Computed values

r²SCAN+rVV10 shifted to the HSE06 gap gives Tl<sub>2</sub>CuNbS<sub>4</sub> (space group Fddd) an index of refraction for a-polarized light (589 nm) of 3.05, a n<sub>b</sub>(589 nm) of 2.84 and a refractive index n<sub>c</sub> at 589 nm of 2.81.
r²SCAN+rVV10 shifted to the HSE06 gap gives Cs<sub>2</sub>Mn<sub>3</sub>S<sub>4</sub> (space group C222) an index of refraction for a-polarized light (589 nm) of 2.29, a n<sub>b</sub>(589 nm) of 2.15 and a refractive index n<sub>c</sub> at 589 nm of 2.29.
r²SCAN+U shifted to the HSE06 gap gives BeMnPaO<sub>5</sub> (space group C2/c) an index of refraction at 589 nm along a principal axis tilted 9° from a of 2.13, a n<sub>b</sub>(589 nm) of 2.21 and a refractive index at 589 nm nearly normal to the ab plane of 2.28.
r²SCAN+U shifted to the HSE06 gap predicts that SrMgCoF<sub>6</sub> (space group P-31c) has an index of refraction at 589 nm for light polarized perpendicular to the c-axis of 1.44 and a refractive index n<sub>c</sub> at 589 nm of 1.43.
r²SCAN shifted to the HSE06 gap predicts that LiAuF<sub>5</sub> (space group P-1) has a refractive index at 24° from [001] at a wavelength of 589 nm of 1.71, a n (λ = 589 nm, E at 48° to b) of 1.73 and an index of refraction at 589 nm along a principal axis tilted 21° from a of 1.77.
r²SCAN+rVV10 shifted to the HSE06 gap gives Cd<sub>3</sub>BeTe<sub>4</sub> (space group I-42m) an index of refraction at 589 nm for light polarized perpendicular to the c-axis of 3.08 and a refractive index n<sub>c</sub> at 589 nm of 3.01.
r²SCAN shifted to the HSE06 gap + spin-orbit coupling predicts that Ba<sub>2</sub>CaPo<sub>3</sub> (space group P-3m1) has an index of refraction at 589 nm for light polarized perpendicular to the c-axis of 3.20 and a refractive index n<sub>c</sub> at 589 nm of 3.24.
r²SCAN shifted to the HSE06 gap gives dysprosium(III) formate (Dy(HCO<sub>2</sub>)<sub>3</sub>) (space group R3m) an index of refraction at 589 nm for light polarized perpendicular to the c-axis of 1.74 and a refractive index n<sub>c</sub> at 589 nm of 1.71.
r²SCAN+rVV10 shifted to the HSE06 gap gives C5H11N3S (space group P21/c) a refractive index (589 nm, nearly ⊥ bc plane) of 1.59, a refractive index at 3° from [001] at a wavelength of 589 nm of 1.84 and a n<sub>b</sub>(589 nm) of 1.99.
r²SCAN shifted to the HSE06 gap gives NaCdF<sub>3</sub> (space group R3c) an index of refraction at 589 nm for light polarized perpendicular to the c-axis of 1.47 and a refractive index n<sub>c</sub> at 589 nm of 1.46.
r²SCAN+rVV10 shifted to the HSE06 gap gives SrZnSbI (space group R-3m) an index of refraction at 589 nm for light polarized perpendicular to the c-axis of 3.11 and a refractive index n<sub>c</sub> at 589 nm of 2.90.
r²SCAN shifted to the HSE06 gap gives Na<sub>2</sub>Cu<sub>5</sub>Si<sub>4</sub>O<sub>14</sub> (space group P-1) a n (λ = 589 nm, E at 28° to b) of 1.65, a n (λ = 589 nm, E at 63° to b) of 1.81 and an index of refraction at 589 nm along a principal axis tilted 40° from a of 1.82.